ScHfN₂ (space group P6₃/mmc), neutral B in an interstitial position (Bᵢ), pure-element reservoirs, 32-atom supercell | AM05 (remark: doubtful: it includes the strain energy of another functional's geometry) | energy of formation 3.71 eV
WMnFe4 (space group F-43m), neutral Fe vacancy, 24-atom cell | DFT-r2SCAN | DOS within ~0.4 eV of E_F 0.604 states/eV per atom | spin polarization near E_F -15.54 % | net magnetic moment of the simulation cell (spin only) 46.22 μB | max. atomic spin moment m_s 3.550 μB
CaAu2Al (space group P63/mmc), Ni substituting for Au, 25% Ni | r2SCAN+rVV10 | DOS within ~0.4 eV of E_F 0.462 states/eV per atom
Ba₅Sr₂(112̄0) slab (space group R3̄m), thickness t = 10.2 Å | r2SCAN+D4 | DOS within ~0.2 eV of E_F 1.268 states/eV per atom